Calculated properties

ZrHf3O8 (space group P1), mobile electrons by r2SCAN + SOC → Seebeck coefficient at 900 K (doping 1e+18 per cm³) -820 μV/K, Seebeck coefficient at 900 K (doping 1e+19 per cm³) -622 μV/K, Seebeck coefficient at 900 K (doping 1e+20 per cm³) -424 μV/K, Seebeck coefficient at 900 K (doping 1e+21 per cm³) -233 μV/K